Simulation summary

With DD-PBE0 on HSE06 geometries, we obtain for the W(Hf)–Vac(Hf) complex in monoclinic hafnium oxide (space group P2_1/c, No. 14) (charge -3, spin 1/2, about C1 symmetry, nucleus: W with 7 O at 1.81 to 2.31 Å, part of the defect and with the most spin) a N↑ − N↓ in the atom's Voronoi cell of 0.724 electrons.

Calculations on the reaction Rh(EtCp)(cod)* → Rh(cyclo[C(CHCH3)CHCHCHCH])(cod)* + H* on Rh(211) precovered with 11.2 H per nm² (1.78 nm² cell, cod: 1,5-cyclooctadiene) with RPBE//rev-vdW-DF2 (remark: an adsorbate's ring lies on the surface, and has nearly left its metal; the reactant is unbound in this method, so this means little) yield an activation energy (E_a) relative to the adsorbed reactant state of 0.80 eV.

Calculations on one impact of a neutral 25 eV Xe atom on Cl-passivated 2×1 Si(100) surface with each dimer atom capped by a single Cl (0° incidence (along the normal), aimed 0.1 Å from the top Si atom, passing an Cl 1.9 Å above the top at 0.75 Å and an Si at the top at 0.10 Å, slab temperature 0 K) with r2SCAN+rVV10 on r2SCAN geometries (remark: not checked against measurements; one trajectory, not a mean) yield a permanent energy change of the relaxed substrate and any sputtered or scattered species at rest, referenced to the unbombarded substrate and free projectile of 5.04 eV.

Calculations on hafnium (Hf) (space group P6_3/mmc, No. 194) (under uniaxial tension along [10-10], all other stress components relaxed) with r2SCAN (remark: not checked against measurements; in r2SCAN an instability sets in before the peak) yield an engineering tensile strain at peak stress of 22.5 %.